We ran PBE0-D3(BJ)//ωB97X-D3(BJ) on gaseous Ni(OH)(acac) (name: (acetylacetonato)(hydroxo)nickel) (remark: not checked against measurements; the double hybrid and the other functionals disagree) and found that its EA (vertical) is 0.78 eV.
We ran r²SCAN-D4//ωB97X-D3(BJ) on gaseous IrOCl2 (name: dichlorooxoiridium) (remark: not checked against measurements; includes a large, rough spin-orbit shift) and found that its EA (vertical) is 2.29 eV.
We ran PBE0-D3(BJ)//ωB97X-D3(BJ) on gaseous GeBrI (name: bromoiodogermylene) (remark: not checked against measurements; probably a little low, as the bonds to iodine come out too short) and found that its EA (vertical) is 1.52 eV and its anion VDE is 1.89 eV.
When gaseous TaS (name: tantalum monosulfide) is calculated with CCSD(T)//ωB97X-D3(BJ) (remark: not checked against measurements; includes a large, rough spin-orbit shift; a ground state's spin is unsure; spin-contaminated), the EA (vertical) is 1.10 eV.
We ran ωB97M-V//ωB97X-D3(BJ) on gaseous RuOBr4 (name: tetrabromooxoruthenium) (remark: not checked against measurements; unsure, as CCSD(T) disagrees) and found that its EA (vertical) is 3.95 eV and its anion VDE is 4.91 eV.
We ran CCSD(T)//ωB97X-D3(BJ) on gaseous CFI (name: fluoroiodomethylene) (remark: not checked against measurements) and found that its EA (vertical) is 1.06 eV, its adiabatic electron affinity Eea is 1.54 eV and its anion VDE is 1.95 eV.
We ran CCSD(T)//ωB97X-D3(BJ) on gaseous CrO2(NH2)2 (name: diamidodioxochromium) (remark: not checked against measurements; a large triples correction; a structure keeps a stray imaginary mode) and found that its EA (vertical) is 0.88 eV and its adiabatic electron affinity Eea is 1.87 eV.
When gaseous BH (name: boron monohydride) is calculated with CCSD(T)//ωB97X-D3(BJ) (remark: not checked against measurements), the EA (vertical) is 0.08 eV.
When gaseous SiFClI2 (name: chlorofluorodiiodosilane) is calculated with B2GP-PLYP-D3(BJ)//ωB97X-D3(BJ) (remark: not checked against measurements), the EA (vertical) is 0.05 eV, the adiabatic electron affinity Eea is 1.39 eV and the anion VDE is 2.66 eV.
When gaseous SnOI2 (name: diiodooxotin) is calculated with r²SCAN-D4//ωB97X-D3(BJ) (remark: not checked against measurements; probably a little low, as the bonds to iodine come out too short), the EA (vertical) is 1.78 eV and the anion VDE is 3.65 eV.
We ran ωB97M-V//ωB97X-D3(BJ) on gaseous Ir(CO) (name: carbonyliridium) (remark: not checked against measurements; unsure, as CCSD(T) disagrees; includes a large, rough spin-orbit shift) and found that its EA (vertical) is 0.79 eV, its adiabatic electron affinity Eea is 0.89 eV and its anion VDE is 1.00 eV.
When gaseous MnCp2 (name: bis(cyclopentadienyl)manganese) is calculated with PBE0-D3(BJ)//ωB97X-D3(BJ) (remark: not checked against measurements; a ground state's spin is unsure), the EA (vertical) is 0.15 eV.
We ran B2GP-PLYP-D3(BJ)//ωB97X-D3(BJ) on gaseous MnI(CO)4 (name: tetracarbonyliodomanganese) (remark: not checked against measurements; spin-contaminated; probably a little low, as the bonds to iodine come out too short) and found that its EA (vertical) is 1.66 eV and its anion VDE is 2.32 eV.
We ran B2GP-PLYP-D3(BJ)//ωB97X-D3(BJ) on gaseous GaI (name: gallium monoiodide) (remark: not checked against measurements; probably a little low, as the bonds to iodine come out too short) and found that its EA (vertical) is 0.28 eV and its anion VDE is 0.51 eV.
When gaseous Si2Br6 (name: hexabromodisilane) is calculated with PBE0-D3(BJ)//ωB97X-D3(BJ) (remark: not checked against measurements), the EA (vertical) is 0.34 eV, the adiabatic electron affinity Eea is 1.62 eV and the anion VDE is 2.89 eV.
When gaseous CuI (name: copper monoiodide) is calculated with PBE0-D3(BJ)//ωB97X-D3(BJ) (remark: not checked against measurements; probably a little low, as the bonds to iodine come out too short), the EA (vertical) is 1.36 eV and the anion VDE is 1.53 eV.
When gaseous V(NMe2)2 (name: bis(dimethylamido)vanadium) is calculated with ωB97M-V//ωB97X-D3(BJ) (remark: not checked against measurements; spin-contaminated), the EA (vertical) is 0.14 eV.
We ran CCSD(T)//ωB97X-D3(BJ) on gaseous GaCl2I (name: dichloroiodogallium) (remark: not checked against measurements; probably a little low, as the bonds to iodine come out too short) and found that its EA (vertical) is 0.60 eV and its anion VDE is 3.09 eV.
We ran CCSD(T)//ωB97X-D3(BJ) on gaseous PhCHO (name: benzaldehyde) (remark: not checked against measurements) and found that its EA (vertical) is -0.02 eV and its anion VDE is 0.44 eV.
When gaseous Ni(CO)2 (name: dicarbonylnickel) is calculated with B2GP-PLYP-D3(BJ)//ωB97X-D3(BJ) (remark: not checked against measurements; the double hybrid and the other functionals disagree; spin-contaminated), the EA (vertical) is -1.47 eV, the adiabatic electron affinity Eea is -1.30 eV and the anion VDE is -1.10 eV.
When gaseous MoO2 (name: molybdenum dioxide) is calculated with B2GP-PLYP-D3(BJ)//ωB97X-D3(BJ) (remark: not checked against measurements), the EA (vertical) is 1.55 eV, the adiabatic electron affinity Eea is 1.87 eV and the anion VDE is 2.09 eV.
We ran B2GP-PLYP-D3(BJ)//ωB97X-D3(BJ) on gaseous LaCl (name: lanthanum monochloride) (remark: not checked against measurements; a ground state's spin is unsure; spin-contaminated) and found that its EA (vertical) is 0.82 eV and its adiabatic electron affinity Eea is 0.89 eV.
When gaseous ZrHCl (name: chlorohydridozirconium) is calculated with B2GP-PLYP-D3(BJ)//ωB97X-D3(BJ) (remark: not checked against measurements; spin-contaminated), the EA (vertical) is 0.83 eV.
We ran ωB97M-V//ωB97X-D3(BJ) on gaseous WCl5(OEt) (name: pentachloro(ethoxo)tungsten) (remark: not checked against measurements; far from the other functionals) and found that its EA (vertical) is 3.74 eV, its adiabatic electron affinity Eea is 3.99 eV and its anion VDE is 4.17 eV.